ScInAl2N4 in C2/m, (010) surface, 6.1 Å film | HSE06 | electron affinity χ: 3.22 eV
CsNa<sub>2</sub>TaS<sub>4</sub> in I-42m, (100) face, film 10.8 angstroms in thickness | r2SCAN | electron affinity χ: 3.24 eV
AgZnPS<sub>4</sub> in I-4, (100) face, film 8.5 angstroms in thickness | HSE06 | electron affinity χ: 3.20 eV
SrTcO3, (110) film, about 10 Å thick (on the ordered crystal's own axes), with S for the outermost O | PBEsol | electron affinity χ: 4.05 eV
SrAuAs in I4<sub>1</sub>md, (110) face, film 4.6 angstroms in thickness | HLE17 | electron affinity χ: 3.73 eV
CaZnSi in P6<sub>3</sub>/mmc, (11-20) face, film 10.4 angstroms in thickness | MS-B86bl | electron affinity χ: 3.48 eV
NbS<sub>2</sub>H in R3m, freestanding sheet, thickness of 3 layers | rev-vdW-DF2 (remark: doubtful) | electron affinity χ: 4.57 eV
K<sub>2</sub>CdO<sub>2</sub> in Pbcn, (010) face, film 12.3 angstroms in thickness | PBEsol | electron affinity χ: 2.30 eV
GaSe (gallium selenide), substitutional As impurity at the Se site in a sheet, 1/18 substitution | PBE0@PBE | electron affinity χ: 4.88 eV
Sn2Se3Te in Pm, sheet, 2 layers | HSE06+D3 (remark: doubtful) | electron affinity χ: 5.58 eV
HgP<sub>2</sub> in P4<sub>3</sub>2<sub>1</sub>2, (001) face, film 19.6 angstroms in thickness | TM | electron affinity χ: 3.47 eV
K3F2Br in Immm, (100) surface, 6.4 Å film | PBEsol | electron affinity χ: 1.41 eV
Ba2FeBiO6 in Fm-3m, (110) surface, 5.8 Å film | r2SCAN (remark: not the ground state) | electron affinity χ: 4.28 eV
Ge<sub>3</sub>Si in Pmc2<sub>1</sub>, (010) face, H-terminated 13.7 Å slab | HSE06 | electron affinity χ: 3.30 eV
Al<sub>4</sub>AsSb<sub>3</sub> in P3m1, (11-20) face, film 4.3 angstroms in thickness | EV93 | electron affinity χ: 3.33 eV
Ca<sub>2</sub>HgBr<sub>6</sub> in C2/m, freestanding sheet, 1 ML | r²SCAN+D3(BJ) | electron affinity χ: 4.67 eV
Nb<sub>2</sub>Te<sub>3</sub> in P2<sub>1</sub>/m, (110) face, film 9.5 angstroms in thickness | HISS | electron affinity χ: 3.47 eV
Li<sub>2</sub>CaI<sub>4</sub> in C2/m, (110) face, film 4.3 angstroms in thickness | LDA | electron affinity χ: 3.02 eV
Cd<sub>2</sub>Mn<sub>3</sub>O<sub>8</sub> in C2/m, (110) face, film 15.1 angstroms in thickness | HISS (remark: not the ground state) | electron affinity χ: 4.25 eV
Sc2AlNbO7 in Cm, (010) surface, 13.3 Å film | r2SCAN | electron affinity χ: 2.36 eV
HgZn<sub>2</sub>S<sub>3</sub> in P3m1, (11-20) face, film 9.7 angstroms in thickness | HISS | electron affinity χ: 3.86 eV
Ge<sub>3</sub>As<sub>2</sub>P in C2/m, freestanding sheet, 1 ML | HSE06+D3(BJ) | electron affinity χ: 3.56 eV
Li<sub>2</sub>H<sub>6</sub>PtO<sub>6</sub> in P-3, freestanding sheet, 1 ML | r2SCAN | electron affinity χ: 1.35 eV
CdHgS<sub>2</sub> in R3m, (11-20) face, film 8.3 angstroms in thickness | LDA | electron affinity χ: 4.99 eV